Simulation summary

According to r²SCAN, the 197Au Mössbauer spectrum of SrAu2In5 in Immm has an Au quadrupole splitting of -0.89 mm/s, an EFG tensor eigenvalue Vzz for Au of -7.78 ×10²¹ V/m² and an EFG asymmetry parameter η at the Au site of 0.73. At the r²SCAN level, the 193Ir Mössbauer spectrum of SrY2IrO6 in P2_1/c shows an Ir quadrupole splitting of -5.38 mm/s, an EFG tensor eigenvalue Vzz for Ir of -32.5 ×10²¹ V/m² and an EFG asymmetry parameter η at the Ir site of 0.67. According to r²SCAN, the 197Au Mössbauer spectrum of Ti8AuSn2 in C2/m has an Au quadrupole splitting of -3.51 mm/s, an EFG tensor eigenvalue Vzz for Au of -31.8 ×10²¹ V/m² and an EFG asymmetry parameter η at the Au site of 0.49. At the r²SCAN level, the 197Au Mössbauer spectrum of BaAgAu2Ga2 in P-3m1 shows an Au quadrupole splitting of 0.82 mm/s, an EFG tensor eigenvalue Vzz for Au of 7.77 ×10²¹ V/m² and an EFG asymmetry parameter η at the Au site of 0.00.